Calculated properties

We ran hybrid DFT (HSE06) on Mn on Ga's site next to a vacancy of N in wurtzite GaN (P63mc) (charge +3, spin 2, about Cs symmetry, nucleus: N with 1 Mn at 1.91 Å and 3 Ga at 1.97 to 1.99 Å, 1.91 Å from the atom with the most spin) and found that its isotropic ¹⁴N hyperfine coupling a is -3.09 MHz, its axial ¹⁴N hyperfine coupling b (A∥ = a + 2b) is -1.76 MHz, its quadrupole coupling eQVzz/h of ¹⁴N is 1.08 MHz, its field-gradient asymmetry η is 0.37, its net spin on the atom (in its Voronoi cell) is -0.072 electrons and its net s spin on the atom (in its PAW sphere) is -0.006 electrons.

When a Zn atom (bonded to 4 O; 3.78 Å from the defect) at an O vacancy holding one H (charge +1; as H on metal; the missing O was bonded to 3 In; nearest metals In at 1.7 Å, In at 2.0 Å, In at 3.3 Å, Zn at 3.5 Å and In at 3.6 Å) in indium zinc oxide (amorphous, 2 In per 1 Zn) is calculated with DFT (r2SCAN) (remark: not checked against measurements; a learned potential made the glass; includes a lasting rearrangement of the glass; without the cell's charged background, about 0.2 eV higher per unit of positive charge; with the core hole its sign may differ), the initial-state Zn 1s binding-energy shift (relative to its element's mean in the defect-free film) is 0.30 eV and the initial-state Zn 1s binding-energy shift (relative to the same atom without the defect) is 0.02 eV.

When Hf0.5Zr0.5O2:Ba (6.25 cat%) in the monoclinic P21/c phase with compensating V_O on 3.12% of sites (in-plane cell vectors of the polar phase's (111) plane scaled by +2% biaxial strain, own orientation of lowest energy, one special quasi-random Hf15Zr15Ba2O62 cell) is calculated with HSE06 on r2SCAN+rVV10 geometries (remark: not checked against measurements; the polar phase is strongly distorted), the energy relative to the polar Pca21 film is -0.9 meV per formula unit.

We ran LAK on r2SCAN geometries on MgZnO2:Ga (space group Pmc2₁) with Ga substituting 12.5% of Zn, [Ga_Zn] = 2.6×10²¹ cm⁻³ (ordered alloy, neutral dopants in a periodic supercell, undoped r2SCAN lattice parameters, without SOC) (remark: not checked against measurements) and found that its number of free electrons per dopant is 1.

When H_i-F_O in zircon-type HfSiO4 (charge +1, spin 1/2, about C1 symmetry, nucleus: O with 1 Si at 1.64 Å and 2 Hf at 2.14 to 2.27 Å, 2.19 Å from the atom with the most spin) is calculated with PBEsol on HSE06 geometries (remark: this charge is never the stable one), the isotropic ¹⁷O hyperfine coupling a is -23.4 MHz, the axial ¹⁷O hyperfine coupling b (A∥ = a + 2b) is -7.90 MHz and the net spin on the atom (in its Voronoi cell) is 0.047 electrons.

When an ordered monolayer of the phosphonic acid C6H7O3P (R-PO(OH)2 → RPO3* + H2, R = phenyl) on bare Ni(111) (3.21 molecules per nm², 1 per cell) is calculated with optB88-vdW on rev-vdW-DF2 geometries (remark: not checked against measurements; uncertain by about 0.2 μB), the change in the ferromagnetic slab's spin moment on coating is 0.4 μB per molecule.

When phosphorus on the silicon site near the interface of HfO2/SiO2 on Si0.75Ge0.25(001) strained to silicon (2.1 Å into the Si0.75Ge0.25 from interface 1, its upper (001) face against SiO2) is calculated with hybrid DFT (HSE06) (remark: one site in one model; one charge is only metastable; includes a wider rearrangement of the stack; this method missed its lab check), the transition level above valence band of Si0.75Ge0.25 (0/-1) is 1.02 eV.

We ran RPBE on rescaled PBEsol geometries on the Co solute atom at the (111) surface of cubic Rh (Fm-3m, No. 225) (unreconstructed vicinal (332) surface, close-packed B-type steps (triangular microfacet), terrace width 12.3 Å, one Co atom per 8.0 Å of step length) (remark: the same calculation in r2SCAN+rVV10 missed its lab check) and found that its binding energy to the step (from its best terrace site to its best step site, positive if it gathers at steps) is 0.10 eV, its change in the step energy per length (on moving the Co from the terrace to the step) is -13 meV/Å, its log10 of the ratio of its best step site's occupancy to its best terrace site's (dilute Boltzmann estimate at 25 °C) is 1.7, its log10 of the ratio of its best step site's occupancy to its best terrace site's (dilute Boltzmann estimate at 200 °C) is 1.1 and its log10 of the ratio of its best step site's occupancy to its best terrace site's (dilute Boltzmann estimate at 400 °C) is 0.8.